Crystal & Symmetry & Theory & Result \\
\hline
MnNbMoO$_{6}$ & No. 102 & r2SCAN+U & average spin moment per Mn atom including induced moments 5 μ_B; average spin moment per Mo atom including induced moments 1 μ_B \\
K2VF6 & C2/m & r2SCAN+U & average spin moment per V atom including induced moments 1 μ_B \\
Mg2MnNbO6 & P1 & r2SCAN+U & average spin moment per Mn atom including induced moments 4 μ_B \\
Mn$_{2}$HfF$_{8}$ & No. 12 & r2SCAN+U & average spin moment per Mn atom including induced moments 5 μ_B \\
SrIrPt & No. 74 & r2SCAN meta-GGA & average spin moment per Ir atom including induced moments 0.14 μ_B \\
Sc2CrHfS6 & R3 & r2SCAN meta-GGA & average spin moment per Cr atom including induced moments 3.97 μ_B \\
gadolinium orthogallate & No. 167 & r2SCAN meta-GGA & average spin moment per Gd atom including induced moments 7 μ_B \\
LaVS$_{3}$ & No. 62 & r2SCAN meta-GGA & average spin moment per V atom including induced moments 2 μ_B \\
Na2MnI5 & Cm & r2SCAN meta-GGA & average spin moment per Mn atom including induced moments 4 μ_B \\
K$_{3}$CdNi$_{2}$F$_{9}$ & No. 164 & r2SCAN+U & average spin moment per Ni atom including induced moments 2 μ_B \\
V2MoTe6 & C2/m & r2SCAN meta-GGA & average spin moment per V atom including induced moments 1.19 μ_B; average spin moment per Mo atom including induced moments 1.33 μ_B \\
Na$_{2}$AgTcF$_{8}$ & No. 65 & r2SCAN meta-GGA & average spin moment per Ag atom including induced moments 1 μ_B; average spin moment per Tc atom including induced moments 3 μ_B \\
Gd2Ti2O5Te2 & I4/mmm & r2SCAN meta-GGA & average spin moment per Gd atom including induced moments 6.99 μ_B \\
Ba$_{2}$CuGe$_{2}$O$_{7}$ & No. 113 & r2SCAN meta-GGA & average spin moment per Cu atom including induced moments 1 μ_B \\
V$_{5}$Fe$_{4}$P$_{4}$ & No. 87 & r2SCAN meta-GGA & average spin moment per Fe atom including induced moments 2.42 μ_B \\
ScMgHfFe & No. 99 & r2SCAN meta-GGA & average spin moment per Fe atom including induced moments 0.96 μ_B \\